Computed values

At the HSE06-D3(BJ)//r2SCAN+rVV10 with a ωB97M-V cluster correction level, the etch step (*Ge)2(*GeH)Ge(OH) + HF(g) → (*Ge)2GeF(OH) + *GeH2 (HF breaking the Ge-Ge dimer bond) on H-terminated Ge(100)-(2×1) (one H per dimer atom) (computational cell spanning 1.28 nm² in the surface plane) (remark: r2SCAN+rVV10 missed its lab check on barriers) shows a barrier height ΔE‡ above the adsorbed pre-reaction complex of 1.64 eV, a TS energy relative to isolated reactants of 1.04 eV and a back-reaction barrier of 1.70 eV.